Tl3AgTe2 (space group No. 14), (010) slab, 11.1 Å thick / r2SCAN (remark: doubtful: it includes the strain energy of another functional's geometry) / surface energy: 0.30 J/m²
BaCuSeF (space group P4/nmm), (100) surface, 8.3 Å film / r2SCAN / surface energy: 0.46 J/m²
PtMo4Ta5 (space group No. 123), (101) slab, 9.5 Å thick / HISS (remark: doubtful: it includes the strain energy of another functional's geometry) / surface energy: 3.42 J/m²
VMo (space group Pmmn), (010) surface, 13.0 Å film / LDA (remark: doubtful: it includes the strain energy of another functional's geometry) / surface energy: 3.20 J/m²
ordered Mg0.5Zn0.5S (space group No. 62), (100) slab, 9.4 Å thick / LDA (remark: doubtful: it includes the strain energy of another functional's geometry) / surface energy: 0.47 J/m²
Sn4Ni2Pt (space group No. 166), (10-11) slab, 10.7 Å thick / HSE06 (remark: doubtful: it includes the strain energy of another functional's geometry) / surface energy: 1.01 J/m²
Sr2SiO4 (space group Fddd), (010) surface, 10.2 Å film / r2SCAN / surface energy: 1.20 J/m²
In3Ho (space group No. 221), (111) slab, 5.3 Å thick / PBEsol / surface energy: 0.80 J/m²